DFT results

Hf3Ta2O11 [Pnna] / HSE06 hybrid DFT / net magnetic moment 0.0 μB/atom
Mg3N2 [P-3m1] / r2SCAN+rVV10 / net magnetic moment 0.0 μB/atom
MnTiO(PO4) [C2/c] / r2SCAN meta-GGA / density 3.81 g/cm³ / energy above competing phases 45 meV/atom / cohesive energy 5.79 eV/atom
TiInLiO4 [Imma] / HSE06 hybrid DFT / calculated band gap 4.2 eV
SnSr5Br6 [C2/m] / r2SCAN+rVV10 (remark: the crystal is unstable) / energy to give off solid Br 3.49 eV per Br atom
FeVB2O6 [R-3], transition: Curie / PBE force theorem / Curie-Weiss temperature by the force theorem -334 K / magnon bandwidth by the force theorem 100 meV / spin-wave stiffness by the force theorem 275 meV Å²
CoMo4B3 [I4/mcm] / r2SCAN meta-GGA / shear modulus 155.6 GPa / Young's modulus 401 GPa
CoCsO2 [Pna2_1], element: Co / PBEsol+U+V / mean U by linear response 7.33 eV / mean V to the ligands by linear response 1.77 eV / d share of the valence-band top by PBEsol+U+V 17 %
Be3MgKF9 [P-6c2] / r2SCAN0 / calculated band gap 11.0 eV
Bi3Cs5B2S10 [P2/m] / r2SCAN+rVV10 / calculated band gap 1.7 eV
Cu3K3Si2O7 [R32] / r2SCAN meta-GGA / formation energy -1.8 eV/atom
VCrTeBr3 [Pm] / r2SCAN+U+rVV10 / energy above competing phases 56 meV/atom
VAg2RbSe4 [I-42m] / r2SCAN+rVV10 / volume 27 Å³/atom
Fe2Mn3Se6 [Pmm2] / HSE06 hybrid DFT / calculated least direct gap 2.00 eV
Sn2Mn6B [P-3m1] / r2SCAN meta-GGA / formation energy -0.1 eV/atom
NiMn2Si6 [Cmmm], no spin / DFT (PBE) / bulk modulus 168 GPa